DFT results

With DFT-r2SCAN, we obtain for an O atom (bonded to 1 In, 1 Ga and 1 Zn; 3.12 Å from the defect) at an O vacancy (charge 0; the missing O was bonded to 1 In and 3 Zn; nearest metals In at 1.6 Å, Zn at 1.8 Å, Zn at 2.2 Å, Zn at 2.6 Å and In at 3.2 Å) in amorphous InGaZnO4 (remark: not checked against measurements; a learned potential made the glass; with the core hole its sign may differ) an initial-state O 1s binding energy relative to the average for oxygen in the defect-free film of -0.36 eV and an O 1s binding energy shift in the initial-state approximation, relative to the same atom without the defect of 0.07 eV.